Computed values

compound  symmetry  system  method  defect formation energy [eV]
cesium silver fluoride (Cs3AgF4)  Immm, no. 71  neutral missing Ag atom, pure-element reservoirs, 32-atom supercell  r2SCAN+D3(BJ)-ATM  0.74